Simulation summary

monoclinic zirconium(IV) oxide (P21/c, No. 14), Si–Ge defect pair (Si_Zr–Ge_Zr), charge +1, spin 1/2, about C1 symmetry, nucleus: Zr with 7 O at 2.04 to 2.29 Å, 2.19 Å from the atom with the most spin / DD-PBE0 on HSE06 geometries (remark: the isotropic part lacks core polarization) / axial ⁹¹Zr hyperfine coupling b (A∥ = a + 2b): -0.96 MHz